Calculations on orthorhombic MnFeP with DFT (PBEsol) yield an ωp for majority-spin electrons of 1.7 eV, a majority-spin DOS at EF of 0.31 per eV per atom, an EPC constant λ (majority spin) of 0.28, a λtr (majority spin) of 0.30, an ωp for minority-spin electrons of 1.3 eV and an electron-phonon coupling strength in the minority spin channel of 0.46.
With r²SCAN+U and HSE06, we obtain for GaWMoO6 [Pc] (remark: signs depend on the cell's orientation) a piezoelectric coefficient d11 of -1.4 pC/N, a piezoelectric coefficient d12 of -1.2 pC/N, a piezoelectric coefficient d13 of 1.5 pC/N, a piezoelectric coefficient d15 of 0.8 pC/N, a piezoelectric coefficient d24 of 1.2 pC/N and a piezoelectric coefficient d26 of -1.4 pC/N.